Computed values

Within DFT (r2SCAN), the (111) surface of L12 AgCu3 (Pm-3m) (6.4 Å film) is found to have a work function Φ of 4.76 eV.

BaRh2F12 (P-1) was studied in HSE06+D3(BJ), where its calculated E_gap equals 1.98 eV.

tetragonal ZrRhCuSi2 (I-4m2, tetragonal) was studied in r2SCAN+SOC, where its density of states within about 0.2 eV of the Fermi energy equals 0.469 states/eV per atom.

Zr8Ge2C3N3 (P-3m1) was studied in DFT (r2SCAN), where its unit-cell parameter a equals 3.307 Å and its length of lattice vector c equals 24.29 Å.